First-principles data

Ag2 In1 Sc3 (space group P4/mmm, #123) was studied in r²SCAN, where its electrons per atom (filled shells, Sc 3d) equals 1.8, its band centre from the Fermi level (filled shells, Sc 3d) equals -1.75 eV, its electrons per atom (filled shells, Ag 4d) equals 9.7, its band centre from the Fermi level (filled shells, Ag 4d) equals -5.36 eV, its electrons per atom (filled shells, In 5s) equals 1.2 and its band centre from the Fermi level (filled shells, In 5s) equals -5.98 eV.